Calculated properties

Compound  Space group  System  Theory  Remark  Result
TiPtCoCu  P21/m  -  DFT-r2SCAN  -  volume 13.0 Å^3/atom
Y3Sc7  C2/m, no. 12  (010) facet, film 4.7 angstroms in thickness  DFT-PBEsol  -  electronic DOS in a window of about ±0.2 eV centered on the Fermi energy 3.103 states/eV per atom
W2TiMoS8  Pmm2, no. 25  neutral vacant sulfur site (Va_S) (next to 2 Ti and 1 W), periodic cell with 24 atoms  r²SCAN+D3(BJ)  doubtful: the average over energy may be far from the value at the Fermi level itself, and can even change the other way  electronic DOS in a window of about ±0.4 eV centered on the Fermi energy 0.155 states/eV per atom
Rh3Ni3Cu2Al8  P4/mmm, no. 123  neutral antisite rhodium on the aluminum sublattice (Rh_Al) (14-fold site), periodic cell with 32 atoms  HSEsol  -  electronic DOS in a window of about ±0.4 eV centered on the Fermi energy 0.310 states/eV per atom